| Formula | System | Method | Φ_(surface+adsorbate) [eV] |
|---|---|---|---|
| Ru(0001), with a quarter layer of O in hcp hollows (2×2) | intact adsorbed CH2, coverage 0.99 per nm² | r2SCAN on r2SCAN+rVV10 geometries | 5.03 |